CaPdAgAu (I-4m2) was studied in r²SCAN, where its average Bader charge of Ca equals 1.37 e, its average Bader charge of Pd equals -0.47 e, its average Bader charge of Ag equals -0.17 e and its average Bader charge of Au equals -0.73 e.
Within r²SCAN, Y3Pt9GaB2 (P-3m1, #164) is found to have an average Bader charge of Y of 1.88 e, an average Bader charge of Pt of -0.77 e, an average Bader charge of Ga of 0.66 e and an average Bader charge of B of 0.29 e.
C32H36Br2N4 (P-1) was studied in r2SCAN+rVV10, where its average Bader charge of C equals 0.12 e, its average Bader charge of H equals 0.05 e, its average Bader charge of N equals -1.31 e and its average Bader charge of Br equals -0.07 e.
Al3O3N (R-3m, #166) was studied in r²SCAN, where its average Bader charge of Al equals 2.56 e, its average Bader charge of O equals -1.75 e and its average Bader charge of N equals -2.42 e.
caesium tetrachloromercurate (Pnma, #62) was studied in r2SCAN+rVV10, where its average Bader charge of Cs equals 0.88 e, its average Bader charge of Hg equals 0.83 e and its average Bader charge of Cl equals -0.65 e.
CaCu2Ga (P63/mmc) was studied in r²SCAN, where its average Bader charge of Ca equals 1.41 e, its average Bader charge of Cu equals -0.57 e and its average Bader charge of Ga equals -0.28 e.
Within r²SCAN, Sr2Ti6O11N2 (Cm, #8) is found to have an average Bader charge of Sr of 1.67 e, an average Bader charge of Ti of 2.25 e, an average Bader charge of O of -1.26 e and an average Bader charge of N of -1.48 e.
MgTeO4 (Cmmm, #65) was studied in r²SCAN, where its average Bader charge of Mg equals 1.77 e, its average Bader charge of Te equals 3.42 e and its average Bader charge of O equals -1.30 e.
Within r²SCAN, Ti2Se3 (R-3c) is found to have an average Bader charge of Ti of 1.59 e and an average Bader charge of Se of -1.06 e.
HfNb2AlC2 (P63/mmc) was studied in r²SCAN, where its average Bader charge of Hf equals 1.94 e, its average Bader charge of Nb equals 1.10 e, its average Bader charge of Al equals -0.27 e and its average Bader charge of C equals -1.94 e.
Within r²SCAN, Y5Sc5Si6 (Amm2) is found to have an average Bader charge of Sc of 1.43 e and an average Bader charge of Si of -2.24 e.
Within r2SCAN+rVV10, La5AgBi3 (P63/mcm, #193) is found to have an average Bader charge of La of 1.15 e, an average Bader charge of Ag of -0.92 e and an average Bader charge of Bi of -1.62 e.
Within r²SCAN, ZnSeF (C2) is found to have an average Bader charge of Zn of 1.12 e, an average Bader charge of Se of -0.35 e and an average Bader charge of F of -0.77 e.
CaCrF6 (R-3) was studied in r2SCAN+U, where its average Bader charge of Ca equals 1.73 e, its average Bader charge of Cr equals 2.36 e and its average Bader charge of F equals -0.68 e.
YNi5Ge3 (Pnma, #62) was studied in r²SCAN, where its average Bader charge of Y equals 1.72 e, its average Bader charge of Ni equals -0.21 e and its average Bader charge of Ge equals -0.23 e.
K2ZnPu3O12 (P-1, #2) was studied in r2SCAN+U, where its average Bader charge of K equals 0.92 e, its average Bader charge of Zn equals 1.48 e, its average Bader charge of Pu equals 2.77 e and its average Bader charge of O equals -0.97 e.
Pd7InP2Te2 (I4/mmm, #139) was studied in r²SCAN, where its average Bader charge of Pd equals -0.17 e, its average Bader charge of In equals 0.80 e, its average Bader charge of P equals 0.08 e and its average Bader charge of Te equals 0.11 e.
Within r²SCAN, Mg14ZrSn (P-6m2, #187) is found to have an average Bader charge of Mg of 0.62 e, an average Bader charge of Zr of -5.31 e and an average Bader charge of Sn of -3.03 e.
CaCdInCl5 (C2/c, #15) was studied in r2SCAN+rVV10, where its average Bader charge of Ca equals 1.60 e, its average Bader charge of Cd equals 1.18 e, its average Bader charge of In equals 0.83 e and its average Bader charge of Cl equals -0.72 e.
Within r²SCAN, Ra2LaBiO6 (R-3, #148) is found to have an average Bader charge of Ra of 1.62 e, an average Bader charge of La of 2.10 e, an average Bader charge of Bi of 2.56 e and an average Bader charge of O of -1.32 e.
Rb2K2HgAs2 (R-3m, #166) was studied in r2SCAN+rVV10, where its average Bader charge of Rb equals 0.73 e, its average Bader charge of K equals 0.75 e, its average Bader charge of Hg equals -0.38 e and its average Bader charge of As equals -1.30 e.
Within r²SCAN, BaNiPdAs2 (I-4m2, #119) is found to have an average Bader charge of Ba of 1.33 e, an average Bader charge of Ni of 0.08 e, an average Bader charge of Pd of -0.32 e and an average Bader charge of As of -0.55 e.
Within r2SCAN+rVV10, TlGaHfBr6 (P-31c, #163) is found to have an average Bader charge of Tl of 0.73 e, an average Bader charge of Ga of 0.71 e, an average Bader charge of Hf of 2.30 e and an average Bader charge of Br of -0.62 e.
Within r²SCAN, Pd4Ag4Au (I4/mmm, #139) is found to have an average Bader charge of Pd of -0.10 e, an average Bader charge of Ag of 0.16 e and an average Bader charge of Au of -0.25 e.